Compound; Space group; System; Functional; Frequency at 50% cumulative lattice thermal conductivity [cm^-1]; Frequency at 90% cumulative lattice thermal conductivity [cm^-1]
BeHg3Te4; P-43m, cubic; calculated at 300 K; r2SCAN+rVV10; 21; 59
MgO10V4; P-1, triclinic; calculated at 600 K; r2SCAN+U; 72; 203
Ba6OP3; Cmc2_1, orthorhombic; calculated at 300 K; r2SCAN+rVV10; 26; 69
MnCr2Se6; C2/m; at 600 K; r2SCAN+rVV10; 50; 94
6H-BaRuO3; P63/mmc; at 600 K; DFT (r2SCAN); 61; 217
O3-NaO2Rh; R-3m, rhombohedral; calculated at 600 K; DFT (r2SCAN); 135; 217
AsCa2O12W2Y; I4_1/a, tetragonal; calculated at 600 K; DFT (r2SCAN); 63; 367
LaBiSe3; P21/m; at 600 K; r2SCAN+rVV10; 31; 115
orthorhombic perovskite gadolinium orthogallate; -; calculated at 300 K; DFT (r2SCAN); 64; 213
Cd4TeSe3; Pmm2; at 300 K; r2SCAN+rVV10; 24; 65
BaF5Ni; P2_12_12_1, orthorhombic; calculated at 300 K; r2SCAN+U; 45; 99
AuCoO2; R-3m, rhombohedral; calculated at 300 K; r2SCAN+U; 136; 306
Cl2Cu2O6SrTe2; P2_1, monoclinic; calculated at 600 K; DFT (r2SCAN); 37; 111
rhombohedral BiI3; R-3; at 300 K; r2SCAN+rVV10; 19; 50
Ba2Y3Si2O8F5; Pba2; at 600 K; DFT (r2SCAN); 43; 421
ordered Sn0.25Ge0.75O2; Immm, orthorhombic; calculated at 300 K; DFT (r2SCAN); 104; 273